First-principles data

At the r2SCAN meta-GGA level, LaCo3Si2 in P6/mmm shows a mean Bader charge on lanthanum atoms of 1.46 e, a mean Bader charge on cobalt atoms of -0.53 e and a mean Bader charge on silicon atoms of 0.07 e. According to r2SCAN meta-GGA, La4PdAu in P4/mcc has a mean Bader charge on lanthanum atoms of 0.78 e, a mean Bader charge on palladium atoms of -1.53 e and a mean Bader charge on gold atoms of -1.57 e. At the r2SCAN meta-GGA level, YNiSb in P63mc shows a mean Bader charge on yttrium atoms of 1.63 e, a mean Bader charge on nickel atoms of -0.63 e and a mean Bader charge on antimony atoms of -1.00 e. According to r2SCAN meta-GGA, Ni6B2As in Immm has a mean Bader charge on nickel atoms of 0.11 e, a mean Bader charge on boron atoms of -0.22 e and a mean Bader charge on arsenic atoms of -0.22 e. According to r2SCAN meta-GGA, KTmS2 in R-3m has a mean Bader charge on potassium atoms of 0.81 e, a mean Bader charge on thulium atoms of 1.99 e and a mean Bader charge on sulfur atoms of -1.40 e. At the r2SCAN meta-GGA level, NbRu6Ga5 in Cmmm shows a mean Bader charge on niobium atoms of 1.39 e, a mean Bader charge on ruthenium atoms of -0.64 e and a mean Bader charge on gallium atoms of 0.49 e. At the r²SCAN+rVV10 level, Ba3AgN in P63/mmc shows a mean Bader charge on barium atoms of 1.11 e, a mean Bader charge on silver atoms of -1.55 e and a mean Bader charge on nitrogen atoms of -1.77 e. At the r2SCAN meta-GGA level, K4Pa3UO12 in Im-3m shows a mean Bader charge on potassium atoms of 0.86 e, a mean Bader charge on protactinium atoms of 2.96 e, a mean Bader charge on uranium atoms of 2.81 e and a mean Bader charge on oxygen atoms of -1.26 e. According to r2SCAN meta-GGA, Hf4MnCo3 in Pmmm has a mean Bader charge on hafnium atoms of 1.31 e, a mean Bader charge on manganese atoms of -1.20 e and a mean Bader charge on cobalt atoms of -1.35 e. According to r2SCAN meta-GGA, ScZrCu in C2/m has a mean Bader charge on scandium atoms of 1.22 e, a mean Bader charge on zirconium atoms of 0.20 e and a mean Bader charge on copper atoms of -1.42 e. At the r²SCAN+rVV10 level, (NH4)2MgF4 in P21/c shows a mean Bader charge on nitrogen atoms of -1.21 e, a mean Bader charge on hydrogen atoms of 0.51 e, a mean Bader charge on magnesium atoms of 1.79 e and a mean Bader charge on fluorine atoms of -0.87 e. According to r²SCAN+U, MnInCrO4 in Imma has a mean Bader charge on manganese atoms of 1.50 e, a mean Bader charge on indium atoms of 1.93 e, a mean Bader charge on chromium atoms of 1.86 e and a mean Bader charge on oxygen atoms of -1.32 e. At the r2SCAN meta-GGA level, Ta4ZnSi in I422 shows a mean Bader charge on tantalum atoms of 0.63 e, a mean Bader charge on zinc atoms of -1.06 e and a mean Bader charge on silicon atoms of -1.45 e. At the r²SCAN+U level, Ca3Ni2V3O12 in I-42d shows a mean Bader charge on calcium atoms of 1.62 e, a mean Bader charge on nickel atoms of 1.37 e, a mean Bader charge on vanadium atoms of 2.21 e and a mean Bader charge on oxygen atoms of -1.19 e. At the r²SCAN+rVV10 level, TiO(IO3)2 in Cmc21 shows a mean Bader charge on titanium atoms of 2.36 e, a mean Bader charge on iodine atoms of 2.76 e and a mean Bader charge on oxygen atoms of -1.13 e. According to r2SCAN meta-GGA, V12Si3As in Pmmm has a mean Bader charge on vanadium atoms of 0.49 e, a mean Bader charge on silicon atoms of -1.46 e and a mean Bader charge on arsenic atoms of -1.52 e. At the r2SCAN meta-GGA level, Ni2Pt3Zn in P4/mmm shows a mean Bader charge on nickel atoms of 0.45 e, a mean Bader charge on platinum atoms of -0.51 e and a mean Bader charge on zinc atoms of 0.64 e. According to r2SCAN meta-GGA, Sc2Au6Zn in P42/mnm has a mean Bader charge on scandium atoms of 1.70 e, a mean Bader charge on gold atoms of -0.65 e and a mean Bader charge on zinc atoms of 0.51 e. At the r²SCAN+rVV10 level, Bi2Cu2ScO4S2 in I4/mmm shows a mean Bader charge on bismuth atoms of 1.85 e, a mean Bader charge on copper atoms of 0.54 e, a mean Bader charge on scandium atoms of 2.17 e, a mean Bader charge on oxygen atoms of -1.29 e and a mean Bader charge on sulfur atoms of -0.90 e. According to r2SCAN meta-GGA, Sr2Zn3Ga5 in Ibam has a mean Bader charge on strontium atoms of 1.36 e, a mean Bader charge on zinc atoms of -0.28 e and a mean Bader charge on gallium atoms of -0.38 e. At the r2SCAN meta-GGA level, Y2NbRh5Ga2 in P4/mbm shows a mean Bader charge on yttrium atoms of 1.73 e, a mean Bader charge on niobium atoms of 1.35 e, a mean Bader charge on rhodium atoms of -1.04 e and a mean Bader charge on gallium atoms of 0.19 e. According to r²SCAN+U, Rb3CaCu2F9 in C2 has a mean Bader charge on rubidium atoms of 0.90 e, a mean Bader charge on calcium atoms of 1.66 e, a mean Bader charge on copper atoms of 1.44 e and a mean Bader charge on fluorine atoms of -0.80 e. At the r2SCAN meta-GGA level, Mo9Se11 in Cmcm shows a mean Bader charge on molybdenum atoms of 0.82 e and a mean Bader charge on selenium atoms of -0.67 e. According to r2SCAN meta-GGA, Ag2AuZn in P4/mmm has a mean Bader charge on silver atoms of 0.03 e, a mean Bader charge on gold atoms of -0.53 e and a mean Bader charge on zinc atoms of 0.48 e.